a-In-Ga-O (cation ratio In:Ga = 1:2), O atom (bonded to 1 In and 2 Ga; 2.75 Å from the defect) at an O vacancy holding two H (charge +2; as one H on metal and a hydroxyl; the missing O was bonded to 2 Ga; nearest metals Ga at 1.8 Å, Ga at 2.0 Å, Ga at 2.7 Å, In at 3.3 Å and In at 3.5 Å); LAK on r2SCAN geometries (remark: such values missed their lab check; a learned potential made the glass); quadrupole coupling C_Q of ¹⁷O: 4.98 MHz
amorphous In-Ga oxide (In:Ga = 2:1), O atom (bonded to 1 In and 2 Ga; 3.43 Å from the defect) at an O vacancy (charge 0; the missing O was bonded to 2 In and 1 Ga; nearest metals Ga at 1.7 Å, In at 1.9 Å, In at 2.4 Å, In at 3.0 Å and Ga at 3.1 Å); r2SCAN meta-GGA (remark: such values missed their lab check; a learned potential made the glass); quadrupole coupling C_Q of ¹⁷O: 4.22 MHz; field-gradient asymmetry η: 0.58